First-principles data

compound, space group, functional, ε′(633 nm), dielectric loss factor ε″ at 633 nm wavelength
Sc3Ir4Zn, P4/mmm, r2SCAN, -6.1, 15
LaMg14Al, P-6m2, r2SCAN, -26, 19
CaY2Mg, P4/mmm, r2SCAN, -6.6, 13
PdTeS, P3m1, r2SCAN+rVV10, -19, 33
La2MgSi3, Fmmm, r2SCAN, 2.7, 12
Sr2Mg3Zn2, C2/m, r2SCAN, -13, 11
Li4NiCuGa2, P-4m2, r2SCAN, -11, 9.3
TiSb, P63/mmc, r2SCAN, 8.5, 16
Ca2Au7Ga2, C2/m, r2SCAN, -12, 12
ordered Sr0.5Ca0.5Zn, Amm2, r2SCAN, -9.4, 7.0
TiNi5Ge, P4/mmm, r2SCAN, -1.3, 43
Zr2Cu5Al, Pbam, r2SCAN, -4.6, 23
CoAl3, P63/mmc, r2SCAN, 16, 21
La3SbSe2, Immm, r2SCAN+rVV10, 5.0, 3.7
CaNi9Si2, I41/amd, r2SCAN, -8.4, 24
Sr5Au6, Cmmm, r2SCAN, -2.9, 9.6
Ta5W4Au, P4/mmm, r2SCAN, -3.0, 22
PdInBi, F-43m, r2SCAN, -12, 25
Ta4AuSiC2, P-6m2, r2SCAN, -0.46, 19
Mg8In, I4/mmm, r2SCAN, -33, 13
Zr3PtAu2Al3, P-62m, r2SCAN, 5.8, 23
Y3AgAl3Sn2, P-62m, r2SCAN, -0.08, 22
BaPt2As2, P21/m, r2SCAN, -2.3, 11
HfRhSi2, Cmcm, r2SCAN, 0.99, 17
Nb5AlP2, I4/mcm, r2SCAN, 0.44, 24
ordered MgIn0.2Ga0.8, P4/mmm, r2SCAN, -22, 3.2
Rh6SiB3, P21/m, r2SCAN, -2.4, 15
Sc4Ni3, C2/m, r2SCAN, 0.17, 16
Ca3Pt, Pnma, r2SCAN, -7.7, 9.8
Y4RuIr3, I4/mmm, r2SCAN, -7.1, 10
Y8Ga3Te4Se, R-3m, r2SCAN+rVV10, 3.1, 8.6
AuBiAs, P3m1, r2SCAN, -39, 23